Calculated properties

PBEsol Born-Oppenheimer dynamics with relativistic knock-on kinematics run on Hg knocked out of AlAs at −2.5% strain finished: least electron energy that displaces = 413 keV
VASP (LDA) run on ballistically displaced Tl in GaSb subjected to +1% strain finished: least electron energy that displaces = 497 keV, energy of the Frenkel pair = 3.10 eV, barrier against return = 0.472 eV, pair's relaxation volume = -7.77 Å³
VASP (LDA) run on ballistically displaced Zn in GaN subjected to −1% strain finished: least electron energy that displaces = 363 keV, energy of the Frenkel pair = 8.54 eV, barrier against return = 0.811 eV, pair's relaxation volume = 11.6 Å³
PBEsol Born-Oppenheimer dynamics with relativistic knock-on kinematics run on Hg knocked out of AlSb at −2.5% strain finished: least electron energy that displaces = 346 keV
VASP (LDA) run on ballistically displaced Zn in AlN subjected to +2% strain finished: least electron energy that displaces = 359 keV, energy of the Frenkel pair = 8.40 eV, barrier against return = 0.799 eV, pair's relaxation volume = 13.5 Å³
PBEsol Born-Oppenheimer dynamics with relativistic knock-on kinematics run on ballistically displaced Al in GaAs subjected to +2% strain finished: least electron energy that displaces = 81.4 keV
PBEsol Born-Oppenheimer dynamics with relativistic knock-on kinematics run on Tl primary knock-on atom in GaAs finished: least electron energy that displaces = 514 keV
VASP (LDA) run on ballistically displaced Cd in AlAs subjected to −1% strain finished: least electron energy that displaces = 327 keV, energy of the Frenkel pair = 3.90 eV, barrier against return = 0.416 eV, pair's relaxation volume = -9.39 Å³
VASP (LDA) run on ballistically displaced Cd in GaN subjected to +0.5% strain finished: least electron energy that displaces = 674 keV, energy of the Frenkel pair = 10.1 eV, barrier against return = 0.135 eV, pair's relaxation volume = 14.4 Å³
VASP (LDA) run on Ge knocked out of GaN at +2% strain finished: least electron energy that displaces = 528 keV, energy of the Frenkel pair = 11.2 eV, barrier against return = 0.904 eV, pair's relaxation volume = 19.2 Å³